| compound | space group | case | theory | result |
|---|---|---|---|---|
| CaGe₄O₉ | C2 | under biaxial strain of +0.5% in the (010) plane | DFT (PBEsol) | strain energy per atom 0.373 meV per atom; mean in-plane normal stress in the tension-positive convention 0.987 GPa |
| Ag2CdSiS4 | Pmn21 | +1.2% shear strain between [010] and [100] | PBEsol+D3(BJ) | strain energy per atom 0.089 meV per atom; τ 0.114 GPa |
| YSc₂InN₄ | P4/mmm | under biaxial strain of +1% in the (001) plane | DFT (PBEsol) | strain energy per atom 2.752 meV per atom; mean in-plane normal stress in the tension-positive convention 3.666 GPa |
| ordered AgAlS₀.₅Te₀.₅Se | C2 | under biaxial strain of +1% in the (001) plane | DFT (PBEsol) | strain energy per atom 1.101 meV per atom; mean in-plane normal stress in the tension-positive convention 0.727 GPa |
| ordered In₀.₅Al₀.₅N | P3m1 | under uniaxial strain of -0.8% in the [11̄00] direction | r2SCAN meta-GGA | strain energy per atom 0.613 meV per atom; σ_uniaxial (tensile > 0) -1.779 GPa |
| W | Pm-3n | +0.75% biaxial strain in the (001) plane | PET-OMat-S (machine-learned potential) | strain energy per atom 3.559 meV per atom; mean in-plane normal stress in the tension-positive convention 4.612 GPa |
| ordered ZnS₀.₅Se₀.₅ | R3m | under biaxial strain of +1% in the (0001) plane | Stillinger-Weber (force field) | strain energy per atom 1.799 meV per atom; mean in-plane normal stress in the tension-positive convention 1.326 GPa |
| SiO2 | P21/c | -2.4% biaxial strain in the (001) plane, other dimensions held | PET-OMAD-S (machine-learned potential) | strain energy per atom 1.895 meV per atom; mean in-plane normal stress in the tension-positive convention -0.871 GPa |
| ordered PbS₀.₂₅Se₀.₅Te₀.₂₅ | P4/mmm | under biaxial strain of -0.5% in the (001) plane | AM05 | strain energy per atom 0.683 meV per atom; mean in-plane normal stress in the tension-positive convention -0.678 GPa |
| rhombohedral perovskite potassium niobate | - | under biaxial strain of +1.6% in the (112̄0) plane | PET-OMat-S+D3(BJ) (machine-learned potential) | strain energy per atom 4.485 meV per atom; mean in-plane normal stress in the tension-positive convention 3.246 GPa |
| ZrSiC₂ | P3m1 | under biaxial strain of +2.4% in the (0001) plane | PET-OMAD-S (machine-learned potential) | strain energy per atom 9.848 meV per atom; mean in-plane normal stress in the tension-positive convention 4.664 GPa |
| ordered Mg₀.₂₅Cd₀.₇₅S | P3m1 | under uniaxial strain of +3% in the [0001] direction | r2SCAN meta-GGA | strain energy per atom 4.646 meV per atom; σ_uniaxial (tensile > 0) 2.071 GPa |